Formula & experimental value & Method & Result \\
\hline
Pm-3m LaAlO3(110) on Ia-3 Y2O3(110) & - & r2SCAN+rVV10 & ideal work of separation (W_sep) 1.63 J/m²; shortest interfacial contact distance 2.20 angstrom; interface dipole barrier 1.20 eV \\
Cd/Si(100) & Cd on Si: Schottky barrier for electrons = 0.78 eV (n-type Si, electrochemically deposited polycrystalline metal, I-V) & r2SCAN with HSE06 band edges & Ec − EF at the interface 0.602 eV; EF − Ev at the interface 0.517 eV \\